Computed values

| formula | symmetry | system | functional | remark | result |
|---|---|---|---|---|---|
| amorphous phase of In-Ga-Zn-O with 1:2:1 cation stoichiometry | - | O atom (neighbours Zn at 1.83 Å (which has 3 O), Ga at 1.88 Å (5 O), Zn at 2.15 Å (5 O), In at 2.33 Å (6 O); 2.44 Å from the defect) at an O vacancy holding one H (charge -1; as H on metal; the missing O was bonded to 1 Ga and 3 Zn; nearest metals Zn at 1.7 Å, Zn at 1.8 Å, Zn at 2.3 Å, Ga at 2.8 Å and In at 3.5 Å) | r²SCAN ΔSCF | not checked against measurements; a learned potential made the glass; metals trap two of the electrons, and in HSE06 such forms are almost never as stable as charge +1; without the cell's charged background, about 0.2 eV higher per unit of positive charge | core-level O 1s binding-energy shift (relative to its element's mean in the defect-free film) 0.01 eV |
| amorphous InGaZnO4 | - | O atom (neighbours Ga at 1.89 Å (which has 3 O), Zn at 1.99 Å (4 O), Zn at 2.01 Å (4 O), Ga at 2.34 Å (5 O); 1.63 Å from the defect) at an O vacancy holding one H (charge -1; as H on metal; the missing O was bonded to 2 Ga and 2 Zn; nearest metals Zn at 2.0 Å, Ga at 2.0 Å, Zn at 2.0 Å, Ga at 2.4 Å and Zn at 3.3 Å) | r²SCAN ΔSCF | not checked against measurements; a learned potential made the glass; metals trap two of the electrons, and in HSE06 such forms are almost never as stable as charge +1; without the cell's charged background, about 0.2 eV higher per unit of positive charge | core-level O 1s binding-energy shift (relative to its element's mean in the defect-free film) -0.63 eV |
| amorphous Al2O3 surface at a coverage of 7.2 OH per nm² | - | O atom (bonded to C, and to Al of the surface) of intact adsorbed butanal, coverage = 0.90/nm2 | PBEsol ΔSCF on r²SCAN+rVV10 geometries | not checked against measurements; one small patch, and a learned potential made the glass; the surface is metastable, as it has a lower form; less sure, as electrons probably drifted into a level that the hole pulls down | core-level O 1s binding-energy shift (relative to O bonded to C in gaseous butanal) 0.38 eV |
| amorphous phase of In-Ga-Zn-O with 2:1:3 cation stoichiometry | - | O atom (neighbours Zn at 2.10 Å (which has 5 O), In at 2.20 Å (5 O), In at 2.27 Å (5 O), In at 2.33 Å (6 O); 2.66 Å from the defect) at an O vacancy (charge +2; the missing O was bonded to 2 In and 2 Zn; nearest metals Zn at 2.5 Å, Zn at 2.5 Å, In at 2.5 Å, In at 3.0 Å and Zn at 3.1 Å) | HSE06 ΔSCF on r²SCAN geometries | not checked against measurements; a learned potential made the glass; without the cell's charged background, about 0.2 eV higher per unit of positive charge | core-level O 1s binding-energy shift (relative to its element's mean in the defect-free film) 0.02 eV |
| monoclinic ZrO2 | P21/c, #14 | vanadium-on-Zr substitution, charge +1, atom: O with 1 V at 1.73 Å and 2 Zr at 2.33 to 2.34 Å, 1.7 Å from the defect | PBEsol ΔSCF on r²SCAN geometries | such values missed their lab check | core-level O 1s binding-energy shift (relative to the same site in the perfect crystal) 0.87 eV; core-level O 1s binding-energy shift (relative to the mean over O's sites in the perfect crystal) 0.65 eV |
| cassiterite (SnO2) | - | Ta-on-Sn substitution (Ta_Sn), charge +1, atom: O with 1 Ta at 2.00 Å and 2 Sn at 2.11 to 2.12 Å, 2.0 Å from the defect | HSE06 ΔSCF on r²SCAN geometries | such values missed their lab check | core-level O 1s binding-energy shift (relative to the perfect crystal) 0.56 eV |
| amorphous-Al2O3/β-Ga2O3(-201) stack | - | O atom (bonded to 3 Al at 1.76 to 2.08 Å; 4.8 Å from the defect's centre; 3.5 Å into the amorphous Al2O3 from the interface) at an O vacancy (charge 0; 5.4 Å into the amorphous Al2O3 from the interface) in a stack | HSE06 ΔSCF | atoms' shifts narrowly missed their lab check; one small model of the interface; the glass has partly ordered | core-level O 1s binding-energy shift (relative to the same atom without the defect) -0.07 eV |
| amorphous phase of In-Ga-Zn-O with 2:1:1 cation stoichiometry | - | O atom (neighbours Ga at 1.93 Å (which has 5 O), Zn at 1.98 Å (4 O), In at 2.25 Å (5 O), In at 2.37 Å (5 O); 2.55 Å from the defect) at an O vacancy (charge 0; the missing O was bonded to 1 In, 1 Ga and 1 Zn; nearest metals Ga at 1.4 Å, In at 1.8 Å, Zn at 2.0 Å, In at 3.6 Å and In at 3.8 Å) | r²SCAN ΔSCF | not checked against measurements; a learned potential made the glass | core-level O 1s binding-energy shift (relative to its element's mean in the defect-free film) -0.35 eV |
| wurtzite ZnO | - | Hg-on-Zn substitution (Hg_Zn), charge 0, atom: O with 3 Zn at 1.96 Å and 1 Hg at 2.24 Å, 2.2 Å from the defect | r²SCAN ΔSCF | such values missed their lab check | core-level O 1s binding-energy shift (relative to the perfect crystal) -0.28 eV; initial-state part of the O 1s shift (relative to the perfect crystal) 0.06 eV; final-state (screening) part of the O 1s shift (relative to the perfect crystal) -0.34 eV |
| m-HfO2 | - | H-H pair (H_i–H_i), charge 0, atom: O with 3 Hf at 2.03 to 2.17 Å, 1.9 Å from the defect | HSE06 ΔSCF on r²SCAN geometries | such values missed their lab check | core-level O 1s binding-energy shift (relative to the same site in the perfect crystal) -0.14 eV; core-level O 1s binding-energy shift (relative to the mean over O's sites in the perfect crystal) -0.40 eV |
| amorphous HfO2 film on amorphous Al2O3 | - | O atom (bonded to 2 Al at 1.85 to 2.04 Å and 1 Hf at 2.19 Å; 2.3 Å from the defect's centre; 1.2 Å into the amorphous Al2O3 from the interface) at an O vacancy (charge +2; 0.5 Å into the amorphous Al2O3 from the interface) in a stack | r²SCAN ΔSCF on HSE06 geometries | atoms' shifts narrowly missed their lab check; one small model of the interface; includes a wider rearrangement of the stack | core-level O 1s binding-energy shift (relative to the same atom without the defect) 1.49 eV |
| α-quartz SiO2 | - | Si vacancy (V_Si), charge -4, atom: O with 1 Si at 1.54 Å, 1.7 Å from the defect | HSE06 ΔSCF on r²SCAN geometries | such values missed their lab check; an unsure alignment | core-level O 1s binding-energy shift (relative to the perfect crystal) -6.80 eV |
| uncovered (111) face of CoSi2 with a terminal silicon–cobalt–silicon trilayer | - | O atom (bonded to H and C, and to Si of the surface) of intact adsorbed iPrOH, coverage = 0.91/nm2 | RPBE ΔSCF on r²SCAN+rVV10 geometries | not checked against measurements | core-level O 1s binding-energy shift (relative to O bonded to H and C in gaseous iPrOH, after adding the adsorbate-free surface's work function) 0.58 eV |
| amorphous Al2O3 on amorphous In3GaZn2O8 | - | O atom (bonded to 1 H at 1.01 Å, 1 Zn at 2.02 Å and 2 In at 2.12 to 2.41 Å; bonded to the added H; 6.6 Å into the amorphous In3GaZn2O8 from the interface) at Sn on In's site with added H (charge +2; 7.1 Å into the amorphous In3GaZn2O8 from the interface) in a stack | r²SCAN ΔSCF on HSE06 geometries | atoms' shifts narrowly missed their lab check; one small model of the interface | core-level O 1s binding-energy shift (relative to the same atom without the defect) 2.35 eV |
| bare Rh(111) | - | O atom (bonded to C, and to Rh of the surface) of intact adsorbed acetic acid, coverage 1.01 per nm² | PBEsol ΔSCF on r²SCAN+rVV10 geometries | not checked against measurements | core-level O 1s binding-energy shift (relative to O bonded to C in gaseous AcOH, after adding the adsorbate-free surface's work function) -0.84 eV |
| amorphous In-Ga-Zn oxide (In:Ga:Zn = 1:1:2) | - | O atom (neighbours Zn at 1.95 Å (which has 4 O), Zn at 2.00 Å (4 O), Zn at 2.04 Å (4 O), Zn at 2.07 Å (4 O)), defect-free, quenched sample 6 | LAK ΔSCF on r²SCAN geometries | not checked against measurements; a learned potential made the glass | core-level O 1s binding-energy shift (relative to its element's mean in the defect-free film) 0.21 eV |
| amorphous Al2O3 film on amorphous InGaZn4O7 | - | O atom (bonded to 2 Al at 1.75 to 1.84 Å and 1 In at 2.23 Å; 1.3 Å into the amorphous Al2O3 from the interface) in a stack | r²SCAN ΔSCF on HSE06 geometries | atoms' shifts narrowly missed their lab check; one small model of the interface; includes this model's interface dipole | core-level O 1s binding-energy shift (relative to the mean line inside the amorphous InGaZn4O7) 0.22 eV |
| amorphous HfO2 film on amorphous InGa3Zn2O8 | - | O atom (bonded to 1 N at 1.49 Å, 1 Ga at 1.91 Å and 1 Zn at 2.19 Å; bonded to the added N; 6.0 Å into the amorphous InGa3Zn2O8 from the interface) at an O vacancy with added N (charge +1; 6.7 Å into the amorphous InGa3Zn2O8 from the interface) in a stack | HSE06 ΔSCF | atoms' shifts narrowly missed their lab check; one small model of the interface; includes a wider rearrangement of the stack | core-level O 1s binding-energy shift (relative to the same atom without the defect) 2.11 eV |
| metal-insulator-metal stack of monoclinic (001) HfO2 with (111) TiN electrodes | - | O atom (bonded to 2 Hf at 1.99 to 2.00 Å and 1 Ti at 2.04 Å; 2.1 Å into the monoclinic HfO2(001) from the electrode's outer plane) in a stack | r²SCAN ΔSCF | atoms' shifts narrowly missed their lab check; one small model of the interface; the shift's zero is unsure by a few tenths of an eV | core-level O 1s binding-energy shift (relative to the mean line 3 to 5.5 Å from the metal in the monoclinic HfO2(001)) -0.50 eV |
| SiO2-covered Si(001) | - | O atom (bonded to 1 P at 1.61 Å and 1 Si at 1.62 Å with an angle of 143°; bonded to the added P; 4.2 Å into the amorphous SiO2 from the interface) at a Si dangling bond (backed by three O) with P in place of the Si (charge 0; 3.1 Å into the amorphous SiO2 from the interface) in a stack | r²SCAN ΔSCF on HSE06 geometries | atoms' shifts narrowly missed their lab check; one small model of the interface | core-level O 1s binding-energy shift (relative to the same atom without the defect) 0.08 eV |
| W(110)/m-HfO2(010)/W(110) stack with 5.6 extra O atoms per nm² | - | O atom (bonded to 1 Al at 1.87 Å, 2 Hf at 2.06 to 2.15 Å and 1 W at 2.59 Å; bonded to the added Al; 1.7 Å into the monoclinic HfO2(010) from the electrode's outer plane) at Al on W's site (in the electrode's outer plane) in a stack | PBEsol ΔSCF on r²SCAN geometries | atoms' shifts narrowly missed their lab check; one small model of the interface; the shift's zero is unsure by a few tenths of an eV | core-level O 1s binding-energy shift (relative to the mean line 3 to 5.5 Å from the metal in the monoclinic HfO2(010) without the defect) -0.22 eV; initial-state part of the O 1s shift (relative to the mean line 3 to 5.5 Å from the metal in the monoclinic HfO2(010) without the defect) 0.21 eV; final-state (screening) part of the O 1s shift (relative to the mean line 3 to 5.5 Å from the metal in the monoclinic HfO2(010) without the defect) -0.43 eV |
| amorphous phase of In-Ga-Zn-O with 4:2:3 cation stoichiometry | - | O atom (of a hydroxyl; neighbours In at 2.20 Å (which has 5 O), In at 2.23 Å (6 O), Zn at 2.31 Å (3 O); H at 0.981 Å; 0.98 Å from the defect) at interstitial H (charge -1; as a hydroxyl; nearest metals Zn at 2.6 Å, In at 2.6 Å, In at 2.7 Å, Ga at 2.8 Å and Ga at 3.1 Å) | HSE06 ΔSCF on r²SCAN geometries | a learned potential made the glass; it may ionize in a larger cell; metals trap two of the electrons, and in HSE06 such forms are almost never as stable as charge +1; without the cell's charged background, about 0.2 eV higher per unit of positive charge | core-level O 1s binding-energy shift (relative to its element's mean in the defect-free film) 1.41 eV |
| amorphous In-Ga-Zn oxide (In:Ga:Zn = 2:1:2) | - | O atom (of a hydroxyl; neighbours Ga at 1.93 Å (which has 5 O), Zn at 2.12 Å (5 O), In at 2.27 Å (5 O); H at 1.017 Å; 1.02 Å from the defect) at an O vacancy holding two H (charge +2; as one H on metal and a hydroxyl; the missing O was bonded to 2 In, 1 Ga and 1 Zn; nearest metals Zn at 1.9 Å, In at 2.2 Å, Ga at 2.4 Å, In at 2.6 Å and Zn at 3.2 Å) | HSE06 ΔSCF on r²SCAN geometries | a learned potential made the glass; without the cell's charged background, about 0.2 eV higher per unit of positive charge | core-level O 1s binding-energy shift (relative to its element's mean in the defect-free film) 1.77 eV |
| amorphous SiO2 layer between (110)-oriented tungsten electrodes with an additional 1.8 oxygen atoms per square nanometre | - | O atom (bonded to 3 W at 2.00 to 2.12 Å; 1.1 Å outside the electrode's outer plane) in a stack | PBEsol ΔSCF on r²SCAN geometries | atoms' shifts narrowly missed their lab check; one small model of the interface; the stack has a lower, rebuilt form; the shift's zero is unsure by a few tenths of an eV | core-level O 1s binding-energy shift (relative to the mean line 3 to 5.5 Å from the metal in the amorphous SiO2) -1.81 eV; initial-state part of the O 1s shift (relative to the mean line 3 to 5.5 Å from the metal in the amorphous SiO2) 0.48 eV; final-state (screening) part of the O 1s shift (relative to the mean line 3 to 5.5 Å from the metal in the amorphous SiO2) -2.29 eV |
| amorphous HfO2 film on amorphous SiO2 | - | O atom (bonded to 1 H at 0.97 Å, 1 Si at 1.71 Å and 1 Hf at 2.21 Å; bonded to the added H; 0.9 Å into the amorphous SiO2 from the interface) at interstitial H (charge +1; 1.7 Å into the amorphous SiO2 from the interface) in a stack | HSE06 ΔSCF | atoms' shifts narrowly missed their lab check; one small model of the interface | core-level O 1s binding-energy shift (relative to the same atom without the defect) 3.40 eV |
| a-Ga-Zn-O (cation ratio Ga:Zn = 1:5) | - | O atom (neighbours Zn at 1.96 Å (which has 4 O), Zn at 2.03 Å (4 O), Zn at 2.05 Å (4 O), Zn at 2.10 Å (4 O)), quenched sample no. 2, free of defects | HSE06 ΔSCF on r²SCAN geometries | not checked against measurements; a learned potential made the glass | core-level O 1s binding-energy shift (relative to its element's mean in the defect-free film) -0.21 eV |
| HfO2 on the In-terminated (001) face of InP | - | O atom (bonded to 3 Hf at 2.10 to 2.21 Å; 5.5 Å into the amorphous HfO2 from the interface) in a stack | PBEsol ΔSCF on HSE06 geometries | atoms' shifts narrowly missed their lab check; one small model of the interface | core-level O 1s binding-energy shift (relative to the mean line inside the amorphous HfO2) -0.26 eV; initial-state part of the O 1s shift (relative to the mean line inside the amorphous HfO2) -0.20 eV; final-state (screening) part of the O 1s shift (relative to the mean line inside the amorphous HfO2) -0.06 eV |
| amorphous phase of In-Ga-Zn-O with 5:1:3 cation stoichiometry | - | O atom (neighbours Ga at 1.80 Å (which has 3 O), Zn at 1.91 Å (4 O), Zn at 1.96 Å (4 O); 2.73 Å from the defect) at an O vacancy holding one H (charge -1; as H on metal; the missing O was bonded to 2 In, 1 Ga and 1 Zn; nearest metals Ga at 2.0 Å, In at 2.2 Å, In at 2.2 Å, Zn at 2.3 Å and In at 3.4 Å) | LAK ΔSCF on r²SCAN geometries | not checked against measurements; a learned potential made the glass; it may ionize in a larger cell; metals trap two of the electrons, and in HSE06 such forms are almost never as stable as charge +1; without the cell's charged background, about 0.2 eV higher per unit of positive charge | core-level O 1s binding-energy shift (relative to its element's mean in the defect-free film) -0.13 eV |
| amorphous phase of In-Ga-Zn-O with 10:1:1 cation stoichiometry | - | O atom (of a hydroxyl; neighbours In at 2.16 Å (which has 6 O), In at 2.16 Å (6 O), Zn at 2.39 Å (5 O); H at 0.985 Å; 0.98 Å from the defect) at interstitial H (charge +1; as a hydroxyl; nearest metals Zn at 2.2 Å, In at 2.5 Å, In at 2.6 Å, In at 2.7 Å and In at 2.9 Å) | HSE06 ΔSCF on r²SCAN geometries | a learned potential made the glass; without the cell's charged background, about 0.2 eV higher per unit of positive charge | core-level O 1s binding-energy shift (relative to its element's mean in the defect-free film) 0.98 eV |
| amorphous HfO2/monolayer MoS2 stack | - | O atom (bonded to 1 H at 0.97 Å and 2 Hf at 2.10 to 2.17 Å; bonded to the added H; 1.1 Å into the amorphous HfO2 from the interface) at interstitial H (charge +1; 0.2 Å into the amorphous HfO2 from the interface) in a stack | HSE06 ΔSCF on HSE06+D3(BJ) geometries | atoms' shifts narrowly missed their lab check; one small model of the interface | core-level O 1s binding-energy shift (relative to the same atom without the defect) 2.69 eV |
| amorphous-phase In2O3 | - | O atom (of a hydroxyl; neighbours In at 2.18 Å (which has 5 O), In at 2.19 Å (5 O), In at 2.29 Å (7 O); H at 1.001 Å; 1.0 Å from the defect) at interstitial H (charge +1; as a hydroxyl; nearest metals In at 2.5 Å, In at 2.5 Å, In at 2.7 Å, In at 2.8 Å and In at 2.9 Å) | r²SCAN ΔSCF | a learned potential made the glass; without the cell's charged background, about 0.2 eV higher per unit of positive charge | core-level O 1s binding-energy shift (relative to its element's mean in the defect-free film) 1.43 eV |
| a-In-Zn-O (cation ratio In:Zn = 1:3) | - | random atom, non-defective | LAK ΔSCF on r²SCAN geometries | not checked against measurements; a learned potential made the glass | core-level O 1s binding-energy shift (relative to its element's mean in the defect-free film, mean over 32 sites) 0.02 eV; core-level O 1s binding-energy shift (relative to its element's mean in the defect-free film, lowest of 32 sites) -0.66 eV; core-level O 1s binding-energy shift (relative to its element's mean in the defect-free film, highest of 32 sites) 0.62 eV; scatter (1σ) of the core-level O 1s binding-energy shift (over 32 sites) 0.30 eV; core-level O 1s binding-energy shift (relative to its element's mean in the defect-free film, mean over the 6 sites where it's bonded to 2 In and 2 Zn) 0.05 eV; core-level O 1s binding-energy shift (relative to its element's mean in the defect-free film, mean over the 3 sites where it's bonded to 3 In and 1 Zn) 0.09 eV |